Computed values

columbium / DFT (PBEsol) / density of states within about 0.2 eV of the Fermi level 1.530 states/eV per atom / mean Fermi velocity 5.558 10⁵ m/s
ZrSi2O6 (C222), +4.5% biaxial strain in the (010) plane / PET-MAD-S 1.6 (machine-learned potential) / volume 17 Å³ per atom